Computed values

compound	system	functional	remark	result
gas-phase reaction Y(OEt)3 → YH(OEt)2 + MeCHO	-	PBE0-D3(BJ)	-	magnitude of the transition state's imaginary frequency 175 cm-1; C-H distance in the transition state (breaking bond) 2.858 Å; Y-O distance in the transition state (breaking bond) 2.346 Å; Y-H distance in the transition state (forming bond) 2.053 Å
amorphous multicomponent oxide with In, Ga and Zn cations in a mole ratio of 1:1:2	O atom (bonded to 2 In and 1 Zn; to 2 In and 2 Zn without the defect; 1.64 Å from the defect) at interstitial H (charge -1; as a hydroxyl; nearest metals In at 2.5 Å, In at 2.6 Å, Zn at 2.6 Å, Zn at 2.8 Å and In at 2.9 Å)	r2SCAN	not checked against measurements; a learned potential made the glass; metals trap two of the electrons, and in HSE06 such forms are almost never as stable as charge +1; without the cell's charged background, about 0.2 eV higher per unit of positive charge; with the core hole its sign may differ	initial-state O 1s binding-energy shift (relative to its element's mean in the defect-free film) -0.49 eV; initial-state O 1s binding-energy shift (relative to the same atom without the defect) -0.18 eV
beryllium-doped Hf0.5Zr0.5O2, monoclinic P21/c polymorph, 3.12% cation-site substitution, 1.56% of O sites vacant as compensation	fully relaxed Zr16Hf15BeO63 supercell, one special quasi-random structure	HSE06 on r²SCAN+rVV10 geometries	not checked against measurements	theoretical band gap (counting any defect levels) 5.3 eV
gas-phase reaction Al(C2H5)2(CH3O) → Al(C2H5)2 + CH3O	-	a collision-limit estimate on r²SCAN-D4//PBE0-D3(BJ) with Lindemann falloff	not checked against measurements	log10 of an upper bound on the rate constant in s⁻¹ (300 °C, in 100 Pa of N2) -22.6
bare RuAl(110)	surface Ru atom (bonded to 6 Al and 4 Ru, and to N of the adsorbate; 0.1 Å above the adsorbate-free surface's top heavy atom) beside reacted NO (split into N (on Al and Ru) and O (on Al and Ru)), coverage 1.00 per nm²	PBEsol ΔSCF on r²SCAN+rVV10 geometries	its lab check passed, but had no case like this; its calibration, in a metal, may not carry over; other products may be lower	core-level Ru 3d5/2 binding energy (from the Fermi level, calibrated to one measured line) 279.45 eV
Ir_Ta in a-Ta39Al14N47	mean of the per-site values	r2SCAN	not checked against measurements; a learned potential made the glass; some hops don't start from their lowest state; sites were chosen for an easy hop of the host's atom	binding energy to a neighbouring Ta vacancy (positive if they attract) -0.55 eV; barrier to hop into a neighbouring Ta vacancy 1.44 eV; activation energy of the vacancy hop relative to Ta's own (barrier difference less binding) 0.03 eV
antipolar orthorhombic (Pbca) ZrO2 with V on 12.5% of the cation sites and compensating vacancies on 3.12% of the cation sites	stress-free, one quasi-random Zr27V4O64 cell	HSE06 on r²SCAN+rVV10 geometries	not checked against measurements	energy relative to the polar Pca21 phase 62.3 meV per formula unit
intermediate in the gas-phase ligand-exchange reaction RhCl(CO)2 + SiH2Cl2 → RhH(CO)2 + SiHCl3	multiplicity 1, with Rh–Cl (breaking) and Rh–H (forming) as its only reacting bonds	ωB97M-V//ωB97X-D3(BJ)	not checked against measurements	enthalpy at 298 K relative to the separated reactants -96.6 kJ/mol